{"formula": "cadmium/InGaAs2(001) metal-semiconductor junction", "xc": "r2SCAN with HSE06 band edges", "remark": "this method failed a lab check: a barrier's change between two contacts on one III–V crystal; this method failed a lab check: a barrier's change between two nitrides or other such compounds on Si or Ge", "electron Schottky barrier [eV]": 0.20, "hole Schottky barrier [eV]": 0.31}